Calculated properties

Q: What does r²SCAN+rVV10 give for the band of the C-H stretch of CH bonded to two C and Ru (5 modes per cell) at the reacting site before the step O-Ru(C5H5)* + H2O → O-Ru(OH)* + CpH (earlier: RuCp2 binds at O-H and loses Cp as CpH) on Q³ α-cristobalite SiO2(101) surface (4.9 SiOH nm⁻²) (1.6 nm² cell) (remark: not checked against measurements)?
A: The IR intensity per cell with the field normal to the surface is 2.8 km/mol.